Computed values

At the RPA (VASP) level, the O/Ir(1 ML)/Os/Ir(111) system subjected to +4% strain shows an adsorption energy of atomic oxygen at 1/4 monolayer coverage of -1.54 eV and an O adsorption energy (θ = 1/4 → 1/2 ML) of -1.19 eV.

According to the mean of r2SCAN and BEEF-vdW, oxygen on a monolayer of Tc on Ir on W(110) at -3% strain has an adsorption energy of atomic oxygen at 1/4 monolayer coverage of -5.96 eV and a ΔE for exchanging the top two layers in the presence of oxygen of 0.63 eV/atom.

According to BEEF-vdW (VASP), the O/Re(1 ML)/Os/Re(0001) system subjected to -1% strain has an adsorption energy of atomic oxygen at 1/4 monolayer coverage of -3.39 eV and a perpendicular O–substrate stretch at θ = 1/4 ML of 539 cm-1.

According to r2SCAN (VASP, free layers: 3, k points: 16, layers: 6, spin orbit: False), oxygen on two atomic layers of iridium supported on the (0001) face of ruthenium (strain -4.2%) has an adsorption energy of atomic oxygen at 1/4 monolayer coverage of -1.60 eV and a perpendicular O–substrate stretch at θ = 1/4 ML of 577 cm-1.

According to HSE06 (VASP, free layers: 3, layers: 6), chemisorbed oxygen on Nb(110) with +2% lattice strain has an adsorption energy of atomic oxygen at 1/4 monolayer coverage of -5.13 eV and a ΔΦ at 1/4 ML of -0.27 eV.

At the HSE06 (VASP, free layers: 2, k points: 12, layers: 4) level, O* on Al_ML/Ir/Al(111) shows an adsorption energy of atomic oxygen at 1/4 monolayer coverage of -4.63 eV and a ΔΦ at 1/4 ML of 0.10 eV.

At the r2SCAN (our DFT code, four layers) level, chemisorbed oxygen on Co(0001) with +2% lattice strain shows an adsorption energy of atomic oxygen at 1/4 monolayer coverage of -2.84 eV and an O adsorption energy (θ = 1/4 → 1/2 ML) of -2.08 eV.

At the r2SCAN (VASP, free layers: 2, k points: 12, layers: 4) level, oxygen on a monolayer of Ta on Ir on Ta(110) at -2% strain shows an adsorption energy of atomic oxygen at 1/4 monolayer coverage of -5.47 eV, an O adsorption energy (θ = 1/4 → 1/2 ML) of -4.97 eV and a ΔE_ads(O, 1/2 → 1 ML) of -4.13 eV.

According to r2SCAN (VASP, free layers: 2, k points: 12, layers: 4), oxygen on Zr(0001) at +1% strain has an adsorption energy of atomic oxygen at 1/4 monolayer coverage of -6.35 eV.

According to the mean of r2SCAN and BEEF-vdW, oxygen on Ir(111) at +6.5% strain has an adsorption energy of atomic oxygen at 1/4 monolayer coverage of -2.36 eV, a ΔΦ at 1/4 ML of -0.06 eV, a perpendicular O–substrate stretch at θ = 1/4 ML of 372 cm-1 and a ΔE for exchanging the top two layers in the presence of oxygen of 0.00 eV/atom.

At the r2SCAN (VASP, free layers: 2, k points: 12, layers: 4) level, O* on Al_ML/Mo/Al(111) shows an adsorption energy of atomic oxygen at 1/4 monolayer coverage of -4.31 eV, an O adsorption energy (θ = 1/4 → 1/2 ML) of -4.62 eV and a ΔE_ads(O, 1/2 → 1 ML) of -5.41 eV.

At the r2SCAN (VASP, free layers: 2, k points: 12, layers: 4) level, chemisorbed oxygen on Hf(0001) with +2% lattice strain shows an adsorption energy of atomic oxygen at 1/4 monolayer coverage of -6.58 eV and a ΔΦ at 1/4 ML of -0.34 eV.

At the the mean of r2SCAN and BEEF-vdW level, oxygen on a monolayer of Al on Zn on Al(111) at -4.5% strain shows an adsorption energy of atomic oxygen at 1/4 monolayer coverage of -4.36 eV, a perpendicular O–substrate stretch at θ = 1/4 ML of 442 cm-1 and a ΔE for exchanging the top two layers in the presence of oxygen of 1.1 eV/atom.

According to r2SCAN (VASP, free layers: 3, layers: 6), the O/Nb(1 ML)/Rh/Nb(110) system subjected to -2% strain has an adsorption energy of atomic oxygen at 1/4 monolayer coverage of -5.42 eV and an O adsorption energy (θ = 1/4 → 1/2 ML) of -4.79 eV.

At the r2SCAN (our DFT code, four layers) level, oxygen on a monolayer of Ti on Ir on Pd(111) at +1.4% strain shows an adsorption energy of atomic oxygen at 1/4 monolayer coverage of -7.01 eV.

According to the mean of r2SCAN and BEEF-vdW, the O/Co(1 ML)/Cu/Co(0001) system subjected to +2% strain has an adsorption energy of atomic oxygen at 1/4 monolayer coverage of -2.95 eV, a perpendicular O–substrate stretch at θ = 1/4 ML of 457 cm-1 and a ΔE for exchanging the top two layers in the presence of oxygen of 0.34 eV/atom.

According to HSE06 (VASP), oxygen on a monolayer of Re on Tc on Re(0001) at -2% strain has an adsorption energy of atomic oxygen at 1/4 monolayer coverage of -3.57 eV and a ΔΦ at 1/4 ML of 0.27 eV.

According to BEEF-vdW (VASP, free layers: 2, k points: 12, layers: 4), the O/Ru(1 ML)/Rh/Ru(0001) system subjected to -2% strain has an adsorption energy of atomic oxygen at 1/4 monolayer coverage of -2.66 eV.

According to r2SCAN (VASP, free layers: 2, k points: 12, layers: 4), chemisorbed oxygen on Pd(111) with +5% lattice strain has an adsorption energy of atomic oxygen at 1/4 monolayer coverage of -1.72 eV.

At the r2SCAN (VASP, four layers) level, oxygen on Tc_ML/Pt(111) shows an adsorption energy of atomic oxygen at 1/4 monolayer coverage of -3.99 eV and an O adsorption energy (θ = 1/4 → 1/2 ML) of -3.56 eV.

According to the mean of r2SCAN and BEEF-vdW, oxygen on two atomic layers of platinum supported on the (0001) face of zinc (strain +4%) has an adsorption energy of atomic oxygen at 1/4 monolayer coverage of -0.89 eV, an O adsorption energy (θ = 1/4 → 1/2 ML) of 0.02 eV, a ΔE_ads(O, 1/2 → 1 ML) of 1.14 eV, a ΔΦ at 1/4 ML of 0.02 eV, a perpendicular O–substrate stretch at θ = 1/4 ML of 486 cm-1 and a ΔE for exchanging the top two layers in the presence of oxygen of 0.00 eV/atom.

At the the mean of r2SCAN and BEEF-vdW level, O on the Ni(111)-supported Co monolayer with an interlayer of Cu (slab strained by +3%) shows an adsorption energy of atomic oxygen at 1/4 monolayer coverage of -2.99 eV, a perpendicular O–substrate stretch at θ = 1/4 ML of 454 cm-1 and a ΔE for exchanging the top two layers in the presence of oxygen of 0.37 eV/atom.

At the the mean of r2SCAN and BEEF-vdW level, the O/Tc(1 ML)/Ir/Tc(0001) system subjected to +7% strain shows an adsorption energy of atomic oxygen at 1/4 monolayer coverage of -4.11 eV, a ΔΦ at 1/4 ML of 0.15 eV and a ΔE for exchanging the top two layers in the presence of oxygen of 0.66 eV/atom.

According to the mean of r2SCAN and BEEF-vdW, oxygen on a monolayer of Ag on Au on Ag(111) at +0.5% strain has an adsorption energy of atomic oxygen at 1/4 monolayer coverage of -0.48 eV and a ΔE for exchanging the top two layers in the presence of oxygen of 0.13 eV/atom.